Computed values

C (Fd-3m), C_i-As_C pair, charge +2, C1 but nearly Cs symmetry, local vibrational mode: the 2nd highest of 3 found about its light atoms / r2SCAN meta-GGA / share of the mode's kinetic energy (on the defect's C) 0.47 / share of the mode's kinetic energy (on a C 1.35 Å from the defect's C) 0.29 / share of the mode's kinetic energy (on a C 1.40 Å from the defect's C) 0.13 / share of the mode's kinetic energy (on a C 1.30 Å from the defect's C) 0.08 / angle of the motion from a ⟨111⟩ direction (for the defect's C) 13 degrees
zinc blende AlAs (F-43m), H_i-H_i pair, charge 0, nearly D2d symmetry, local vibrational mode: the 3rd highest of 3, mainly a rattling of the whole H2 molecule / r2SCAN meta-GGA / share of the mode's kinetic energy (on one of the defect's two H) 0.48 / share of the mode's kinetic energy (on the other of the defect's two H) 0.48 / angle of the motion from a ⟨100⟩ direction (for one of the defect's two H) 2 degrees
wurtzite GaN, F_i-B_Ga pair, charge 0, C1 but nearly Cs symmetry, local vibrational mode: the 6th highest of 7, in a phonon gap / r2SCAN meta-GGA / share of the mode's kinetic energy (on an N 1.63 Å from the defect's B) 0.34 / share of the mode's kinetic energy (on the defect's B) 0.17 / share of the mode's kinetic energy (on an N 1.62 Å from the defect's B, the higher in share of 2 such) 0.16 / share of the mode's kinetic energy (on an N 1.62 Å from the defect's B, the lower in share of 2 such) 0.14
hexagonal La2O3 (P-3m1), Sr_La-Si_La pair, charge 0, C1 but nearly Cs symmetry, local vibrational mode: the 2nd highest of 4 / r2SCAN meta-GGA / share of the mode's kinetic energy (on the defect's Si) 0.47 / share of the mode's kinetic energy (on an O 1.66 Å from the defect's Si) 0.26 / share of the mode's kinetic energy (on an O 1.65 Å from the defect's Si) 0.24 / angle of the motion from the c axis (for the defect's Si) 86 degrees
Ge-I, Si_Ge-Si_Ge pair, at the measured lattice, charge 0, D3d symmetry, local vibrational mode: the highest of 3, shared by the defect's Si and Si / r2SCAN meta-GGA / share of the mode's kinetic energy (on the other of the defect's two Si) 0.49 / share of the mode's kinetic energy (on one of the defect's two Si) 0.48 / angle of the motion from a ⟨111⟩ direction (for the other of the defect's two Si) 0 degrees
ordered Hf0.5Zr0.5O2 (Pc), N_O-Ga_Hf pair, polar orthorhombic phase, Hf and Zr in alternate (001) planes, charge +3, at a 3-fold site of O, C1 symmetry, local vibrational mode: the 2nd highest of 2 found about its light atoms, an asymmetric O-N-O stretch / r2SCAN meta-GGA (remark: further local modes may be missing) / share of the mode's kinetic energy (on the defect's N) 0.61 / share of the mode's kinetic energy (on an O 1.36 Å from the defect's N) 0.26 / share of the mode's kinetic energy (on an O 1.31 Å from the defect's N) 0.09
HfO2 (Pca2_1), H_i-Ta_Hf pair, charge -2, C1 symmetry, local vibrational mode: the 3rd highest of 3 / r2SCAN meta-GGA / share of the mode's kinetic energy (on the defect's H) 0.87 / share of the mode's kinetic energy (on an O 2.20 Å from the defect's H) 0.04
C-type Y2O3, O_i-Zr_Y pair, charge -1, C1 symmetry, local vibrational mode: the highest of 3, mainly a stretch of Zr-O / r2SCAN meta-GGA / share of the mode's kinetic energy (on the defect's O) 0.36 / share of the mode's kinetic energy (on an O 2.53 Å from the defect's O) 0.24 / share of the mode's kinetic energy (on an O 2.58 Å from the defect's O) 0.16 / share of the mode's kinetic energy (on an O 2.50 Å from the defect's O) 0.05 / share of the mode's kinetic energy (on an O 2.64 Å from the defect's O) 0.02 / angle of the motion from a ⟨111⟩ direction (for the defect's O) 10 degrees
3C-SiC (F-43m), P on Si's site next to interstitial H, 3C polytype, charge 0, C3v symmetry, local vibrational mode: the 3rd highest of 4 found about its light atoms, mostly of atoms other than the defect's H and P, 2-fold degenerate, in a phonon gap / r2SCAN meta-GGA (remark: the defect has a further local mode, which wasn't calculated) / share of the mode's kinetic energy (on a nearby C, the 3rd highest in share of 3 such) 0.05